{"formula": "NbW14Mo", "sg": "Cmmm", "xc": "r²SCAN", "states at the Fermi level [per eV per atom]": 0.34}
{"formula": "FeIr4Al5", "sg": "P4/mmm", "xc": "r²SCAN", "states at the Fermi level [per eV per atom]": 0.15}
{"formula": "Ta2Zn3Al", "sg": "P63/mmc", "xc": "r²SCAN", "states at the Fermi level [per eV per atom]": 0.40}
{"formula": "SrRh2Zn2", "sg": "I4/mmm", "xc": "r²SCAN", "states at the Fermi level [per eV per atom]": 0.41}
{"formula": "Sm9Ga4", "sg": "I4/m", "xc": "r²SCAN", "states at the Fermi level [per eV per atom]": 0.73}
{"formula": "Y6PSe5", "sg": "C2/m", "xc": "r²SCAN", "states at the Fermi level [per eV per atom]": 0.39}
{"formula": "Hg3PaCl6", "sg": "C2/m", "xc": "r2SCAN+rVV10", "states at the Fermi level [per eV per atom]": 0.071}
{"formula": "Mg2NiSi", "sg": "P63/mmc", "xc": "r²SCAN", "states at the Fermi level [per eV per atom]": 0.36}